Zr2FeCo5B2 (P4/mbm, #127) by r2SCAN → max. atomic moment 3.14 Bohr magnetons, volume magnetization μ0M 0.72 T, absolute value of the spin polarization at EF 71 %, energy by which FM order is favored over the best competing order 26 meV per magnetic atom
Li2BaMg2GeTe2 (R-3m, #166) by r2SCAN+rVV10 → bulk modulus B0 38 GPa
Li2ZrO3 (lithium metazirconate) (C2/c, #15) by r2SCAN → D_calc 4.11 g/cm³, energy relative to competing phases 34 meV per atom, E_coh per atom 5.82 eV per atom [experimental value: Li2ZrO3 (Cc): density 4.09 g/cm³ (directly measured, not X-ray density)]
CaSn2Te3 (Immm), neutral Sn vacancy, Sn-rich by r2SCAN → energy of formation 0.42 eV